DFT results

formula & symmetry & theory & remark & highest phonon wavenumber at q = 0 (without LO–TO splitting) [cm⁻¹] \\
\hline
Cu$_2$MgSiS$_4$ & I$\bar{4}$2m & PET-OMat-S (machine-learned potential) & without LO-TO splitting & 486 \\